DFT results

[HSE06-D3(BJ)//r2SCAN+rVV10] Si(111) whose top-layer Si atoms each carry one H, etch step (*Si)SiI3 + H(g) → *Si• + SiHI3(g) (H• breaking the last Si-Si back bond), 1.15 nm² slab cell (remark: this method missed its lab check on barriers; no saddle was found; semilocal DFT tends to lower or remove radicals' barriers; the barrier from the intact adsorbed state is unknown): overall energy barrier, desorption included (largest energy rise from any state to any later state) = 0.72 eV